Calculated properties

compound; symmetry; system; theory; result
CsPdCu4AuP2; P4/mmm; -; r²SCAN; energy above competing phases 26 meV/atom
ZnSe2O5; Pbcn; (001) surface; r2SCAN+rVV10; ionization potential 6.30 eV
strontium aluminum nitride (Sr3AlN3); P2_1/c; -; r2SCAN+rVV10; "density 4.74 g/cm³; energy above competing phases 93 meV/atom; cohesive energy 4.41 eV/atom"
Hf2CrCo3 intermetallic; R-3m; -; r²SCAN; "density 11.44 g/cm³; energy above competing phases 121 meV/atom; cohesive energy 5.23 eV/atom; states at Fermi level 0.84 per eV per atom"